DFT-r2SCAN predicts that Mg4Pd15Cu [P4/mmm] has a field gradient Vzz (Cu) of -0.27 ×10²¹ V/m², a field gradient's asymmetry (Cu) of 0.00, a quadrupole coupling size (Cu) of 1.43 MHz and a highest NQR line (Cu) of 0.713 MHz. DFT-r2SCAN predicts that Sr2GaSn3 [Pmm2] has a states at the Fermi level per eV per atom of its element (Sr 4d) of 0.30, a states at the Fermi level per eV per atom of its element (Ga 4s) of 0.084, a states at the Fermi level per eV per atom of its element (Ga 4p) of 0.29, a states at the Fermi level per eV per atom of its element (Sn 5s) of 0.082 and a states at the Fermi level per eV per atom of its element (Sn 5p) of 0.30. DFT-r2SCAN predicts that ScGa2AlS6 [C2/c] has an energy above hull of 51 meV/atom, a cohesive energy of 4.32 eV/atom and a density of 3.34 g/cm³. r²SCAN+U+rVV10 predicts that Fe(NH3)2C2O4 [C2/c, No. 15] has a Neel temperature of 4.1 K, a mean field temperature of 19 K, a Curie Weiss temperature of -19 K, a magnon bandwidth of 2.5 meV, a fastest magnon speed of 1.7 km/s and a slowest magnon speed of 0.20 km/s. r²SCAN+rVV10 shifted to the HSE06 gap gives AsSe6IF6 [P2/c, No. 13] a refractive index at 589 nm (at 47° from a) of 2.36, a refractive index at 589 nm (along b) of 2.63 and a refractive index at 589 nm (at 17° from c) of 3.10. r²SCAN+U predicts that PbCu4(AsO4)3 [P-1] has an energy above hull of 0.0 meV/atom, a density of 5.85 g/cm³ and a formation energy with spin-orbit coupling of -1.220 eV/atom. DFT-r2SCAN predicts that Co21Ti2B6 [Fm-3m, No. 225] has a density of 8.22 g/cm³. DFT-r2SCAN predicts that SnIn4Mg3 [C2/m, No. 12] has an electrons per atom (filled shells, Sn 5p) of 3.3 and a band centre from the Fermi level (filled shells, Sn 5p) of -2.97 eV. DFT-r2SCAN gives InIrBaGe [P4/nmm, No. 129] a nearest neighbours (Ir–Ge) of 2.47 Å, a nearest neighbours (In–In) of 2.97 Å and a nearest neighbours (Ba–Ge) of 3.39 Å. DFT-r2SCAN predicts that Mg4B6O12S [I-43m, No. 217] has a field gradient Vzz (Mg) of -0.178 ×10²¹ V/m², a field gradient's asymmetry (Mg) of 0.00, a quadrupole coupling size (Mg) of 0.856 MHz, a highest NQR line (Mg) of 0.257 MHz, a field gradient Vzz (B) of -0.136 ×10²¹ V/m² and a field gradient's asymmetry (B) of 0.00. DFT-r2SCAN predicts that HfPtSb [Pnma] has a theoretical band gap with spin-orbit coupling of 0.00 eV. DFT-r2SCAN predicts that the 237Np Mössbauer resonance in NpBaK2F8 [I-4m2, No. 119] has an isomer shift against NpAl2 (Np) of -4 mm/s. r²SCAN+U shifted to the HSE06 gap gives SrNiP2O8 [C2/m, No. 12] a refractive index at 589 nm (at 36° from a) of 2.18, a refractive index at 589 nm (at 31° from c) of 2.48 and a refractive index at 589 nm (along b) of 2.55. DFT-r2SCAN gives OsAgSr2O6 [P-1, No. 2] an energy of formation of -1.86 eV per atom. DFT-r2SCAN gives GaZnAg6Sr2 [C2/m, No. 12] a unscreened plasma energy of free electrons of 4.14 eV, a least unscreened plasma energy over polarisations of 3.52 eV, a lowest plasmon of 7.84 eV, a plasmonic quality −ε1/ε2 at 633 nm of 0.91, a sunlight absorbed by an opaque piece of 27 % and a daylight through a 10 nm film of 35 %. r²SCAN+rVV10 gives K2Fr2OI2 [I4/mmm, No. 139] a field gradient Vzz (O) of -1.75 ×10²¹ V/m², a field gradient's asymmetry (O) of 0.00, a quadrupole coupling size (O) of 1.08 MHz, a highest NQR line (O) of 0.325 MHz, a field gradient Vzz (I) of -1.33 ×10²¹ V/m² and a field gradient's asymmetry (I) of 0.00.